DFT results

Formula, Case, Theory, Remark, Result
"F2 on Si0.5Ge0.5(100)-(2×1):H, one H on every dimer atom", "coverage 0.82 per nm², reacted: split into 2 × F (on Si), 1 F-F bond opened", r2SCAN+rVV10, one random arrangement of the alloy, shortest bond from adsorbate F to surface Si 1.60 Å
atomic F adsorbed on α-quartz SiO2(10-10) with 7.6 vicinal silanols per nm², coverage 0.76 per nm², r2SCAN+rVV10, -, shortest bond from adsorbate F to surface Si 1.64 Å
F2 on clean CoSi2(111) with a Si-Co-Si trilayer termination, "coverage 0.91 per nm², reacted: split into 2 × F (on Si), 1 F-F bond opened", r2SCAN+rVV10, -, shortest bond from adsorbate F to surface Si 1.60 Å
atomic F adsorbed on Si-terminated MnP-type RhSi(011) (axes b < a < c), -, rev-vdW-DF2, -, shortest bond from adsorbate F to surface Si 1.62 Å
IrF6 adsorbed on Si-terminated IrSi(011) (axes b < a < c), -, rev-vdW-DF2, -, shortest bond from adsorbate F to surface Si 1.69 Å; longest Ir-F bond length within the adsorbate 2.20 Å
HF adsorbed on a clean 4H-SiC (11-20) slab, "coverage 0.93 per nm², reacted: split into F (on Si) and H (on C), 1 F-H bond opened", r2SCAN+rVV10, -, shortest bond from adsorbate F to surface Si 1.59 Å; shortest bond from adsorbate H to surface C 1.10 Å
atomic F adsorbed on Si-terminated hexagonal MoSi2(10-11), -, rev-vdW-DF2, -, shortest bond from adsorbate F to surface Si 1.64 Å
"atomic F adsorbed on bare Si(111), with adatoms and rest atoms (2×2)", coverage 0.65 per nm², r2SCAN+rVV10, "the gap nearly closes, so it's sensitive to the cell and method", shortest bond from adsorbate F to surface Si 1.62 Å
atomic F adsorbed on Ni/Si-terminated NiSi(010) (axes b < a < c), -, rev-vdW-DF2, -, shortest bond from adsorbate F to surface Si 1.63 Å